{"formula": "indium antimonide InSb", "sg": "F-43m, No. 216", "case": "V_Sb at the (111) ISF, charge +1, relative to its site in the bulk on the polar fault's lower-energy side", "xc": "PBEsol on rescaled r2SCAN geometries (VASP)", "remark": "not checked against measurements; the reference site may not be converged; uncertain by about 0.005 eV from the potential step across the fault", "site energy E_site in hexagonal (ABA) stacking at a distance of 0.5 Å from the central plane of the fault in the anion-face direction [eV]": -0.056, "E_seg (hexagonal stacking, 3.3 Å from the fault midplane toward the cation face) [eV]": -0.009}
{"formula": "InP", "sg": "F-43m", "case": "Sb on P's site at the intrinsic stacking fault on (111), charge 0, relative to its site in the bulk", "xc": "r2SCAN (VASP)", "remark": "not checked against measurements", "site energy E_site in hexagonal (ABA) stacking at a distance of 0.4 Å from the central plane of the fault in the anion-face direction [eV]": -0.005, "E_seg (hexagonal stacking, 3.0 Å from the fault midplane toward the cation face) [eV]": -0.004, "segregation energy E_seg (negative if favorable) in locally cubic stacking, 3.9 Å from the fault center on the anion-face side [eV]": -0.001, "segregation energy E_seg (negative if favorable) in locally cubic stacking, 10.7 Å from the fault center on the anion-face side [eV]": 0.000}
{"formula": "Si", "sg": "Fd-3m, No. 227", "case": "Zr substituting for Si at an intrinsic stacking fault (ISF) on (111), charge 0, relative to its site in the bulk", "xc": "HSE06 on r2SCAN geometries (VASP)", "remark": "not checked against measurements; a lower structure may be missing", "site energy ΔE in a hexagonal (ABA) stacking environment, 0.4 Å from the central plane of the planar defect [eV]": -0.510, "site energy ΔE in a hexagonal (ABA) stacking environment, 2.8 Å from the central plane of the planar defect [eV]": 0.011, "E_site at d = 3.6 Å from the fault center (cubic layer) [eV]": -0.518}
{"formula": "GaP", "sg": "F-43m", "case": "N on P's site at the intrinsic stacking fault on (111), charge 0, relative to its site in the bulk", "xc": "r2SCAN (VASP)", "remark": "not checked against measurements", "site energy E_site in hexagonal (ABA) stacking at a distance of 0.4 Å from the central plane of the fault in the anion-face direction [eV]": 0.033, "E_seg (hexagonal stacking, 2.8 Å from the fault midplane toward the cation face) [eV]": 0.023, "segregation energy E_seg (negative if favorable) in locally cubic stacking, 3.6 Å from the fault center on the anion-face side [eV]": 0.015, "site energy ΔE in a cubic stacking environment, 5.9 Å from the centre of the planar defect towards the cation-terminated face [eV]": 0.008, "segregation energy E_seg (negative if favorable) in locally cubic stacking, 9.9 Å from the fault center on the anion-face side [eV]": 0.001}
{"formula": "gallium antimonide GaSb", "sg": "F-43m, No. 216", "case": "substitutional Sb on the Ga sublattice at an anti-phase boundary on (110), charge 0, relative to its site in the bulk", "xc": "r2SCAN (VASP)", "remark": "not checked against measurements; the reference site may not be converged", "relative energy of the site adjacent to 1 Ga and 3 Sb atoms at a distance of 1.0 Å from the middle of the fault [eV]": -0.132, "site energy at 3.3 Å from the fault center with 4 Sb neighbors [eV]": -0.073, "site energy at 5.4 Å from the fault center with 4 Sb neighbors [eV]": 0.026}
{"formula": "Au", "sg": "Fm-3m, No. 225", "case": "Sc substituting for Au at an intrinsic stacking fault (ISF) on (111), relative to its site in the bulk", "xc": "PBEsol on rescaled r2SCAN geometries (VASP)", "remark": "not checked against measurements", "site energy ΔE in a hexagonal (ABA) stacking environment, 1.2 Å from the central plane of the planar defect [eV]": 0.015, "E_site at d = 3.6 Å from the fault center (cubic layer) [eV]": -0.008}
{"formula": "Ge", "sg": "Fd-3m, No. 227", "case": "interstitial Li atom at an intrinsic stacking fault (ISF) on (111), charge +1, relative to its lowest site in the bulk", "xc": "HSE06 on r2SCAN geometries (VASP)", "remark": "not checked against measurements; the reference site may not be converged", "site energy at 1.6 Å from the fault center with 6 Ge neighbors [eV]": -0.100}
{"formula": "Ru", "sg": "P63/mmc, No. 194", "case": "indium impurity atom on the (0001) facet, unreconstructed, with the B step (close-packed, with a triangular microfacet), on the vicinal (01-19) surface with terraces 10.5 Å wide on average, between A and B steps in turn, one In per 8.1 Å of step, relative to In in place of a top-layer Ru atom in the terrace's middle", "xc": "r2SCAN+rVV10 on rescaled PBEsol geometries", "remark": "not checked against measurements", "site energy E_site of an impurity substituting for a host Ru atom in the step-edge row [eV]": -0.21, "relative energy of the solute on a first-layer Ru lattice site at the base of the step [eV]": 1.62, "site energy as a step-attached adatom (extra Ru atom referenced to the bulk) [eV]": 0.17, "E_site (solute adatom on the terrace, μ_Ru = E_bulk per atom) [eV]": 0.81}
{"formula": "Ag", "sg": "Fm-3m, No. 225", "case": "V_Ag at the (111) ISF, relative to its site in the bulk", "xc": "RPBE on rescaled r2SCAN geometries (VASP)", "remark": "not checked against measurements", "site energy ΔE in a hexagonal (ABA) stacking environment, 1.2 Å from the central plane of the planar defect [eV]": -0.003, "E_site at d = 3.6 Å from the fault center (cubic layer) [eV]": -0.001}
{"formula": "AlP", "sg": "F-43m", "case": "Tl on Al's site at the intrinsic stacking fault on (111), charge 0, relative to its site in the bulk", "xc": "r2SCAN (VASP)", "remark": "not checked against measurements", "E_seg (hexagonal stacking, 0.4 Å from the fault midplane toward the cation face) [eV]": -0.012, "site energy E_site in hexagonal (ABA) stacking at a distance of 2.8 Å from the central plane of the fault in the anion-face direction [eV]": -0.022, "site energy ΔE in a cubic stacking environment, 3.6 Å from the centre of the planar defect towards the cation-terminated face [eV]": 0.013, "segregation energy E_seg (negative if favorable) in locally cubic stacking, 5.9 Å from the fault center on the anion-face side [eV]": 0.003, "site energy ΔE in a cubic stacking environment, 9.9 Å from the centre of the planar defect towards the cation-terminated face [eV]": 0.000}
{"formula": "gallium arsenide GaAs", "sg": "F-43m, No. 216", "case": "substitutional P on the As sublattice at an anti-phase boundary on (110), after sliding sideways from the ideal structure, charge 0, relative to its site in the bulk", "xc": "HSE06 on r2SCAN geometries (VASP)", "remark": "not checked against measurements; the reference site may not be converged", "relative energy of the site adjacent to 1 As and 3 Ga atoms at a distance of 1.1 Å from the middle of the fault [eV]": 0.025, "site energy at 3.0 Å from the fault center with 4 Ga neighbors [eV]": -0.023}
{"formula": "C1 Si1", "sg": "P63mc, No. 186", "case": "substitutional S on the C site at the (4,1) stacking fault on the (0001) plane, 4H polytype, Zhdanov numbers counted towards the Si face, charge 0, relative to its hexagonal site in the bulk", "xc": "HSE06 on r2SCAN geometries (VASP)", "remark": "not checked against measurements; the charge may not stay on the guest; a lower structure may be missing", "segregation energy E_seg (negative if favorable) in locally cubic stacking, 0.3 Å from the fault center on the anion-face side [eV]": -0.579, "site energy ΔE in a cubic stacking environment, 2.2 Å from the centre of the planar defect towards the cation-terminated face [eV]": -0.213, "segregation energy E_seg (negative if favorable) in locally cubic stacking, 2.8 Å from the fault center on the anion-face side [eV]": -0.592}